DFT results

* GaCrO3 (No. 148), element: Ga: harmonic phonons in HSE06 (as a correction to r2SCAN's, with PBEsol+U's Born charges) lowest HSE06 optical phonon frequency at Γ (negative if imaginary) 181 1/cm, maximum HSE06 phonon frequency at Γ (no NAC) 714 1/cm, minimum phonon frequency over cell-doubling q-points from HSE06 (negative values denote imaginary frequencies) 139 1/cm, HSE06 most negative phonon frequency (0 if no imaginary modes) 0 1/cm, highest HSE06 phonon frequency 739 1/cm, ⟨ωph⟩ (HSE06) 411 1/cm
* LuCuO2 (No. 166), element: Cu: harmonic phonons in HSE06 (as a correction to r2SCAN's) lowest HSE06 optical phonon frequency at Γ (negative if imaginary) 115 1/cm, maximum HSE06 phonon frequency at Γ (no NAC) 683 1/cm, minimum phonon frequency over cell-doubling q-points from HSE06 (negative values denote imaginary frequencies) 31 1/cm, HSE06 most negative phonon frequency (0 if no imaginary modes) 0 1/cm, highest HSE06 phonon frequency 736 1/cm, ⟨ωph⟩ (HSE06) 297 1/cm
* PbMg2O4 (No. 227): harmonic phonons in HSE06 (as a correction to r2SCAN's) lowest HSE06 optical phonon frequency at Γ (negative if imaginary) 109 1/cm, maximum HSE06 phonon frequency at Γ (no NAC) 676 1/cm, minimum phonon frequency over cell-doubling q-points from HSE06 (negative values denote imaginary frequencies) 78 1/cm, HSE06 most negative phonon frequency (0 if no imaginary modes) 0 1/cm, highest phonon frequency calculated with HSE06 686 1/cm, ⟨ωph⟩ (HSE06) 361 1/cm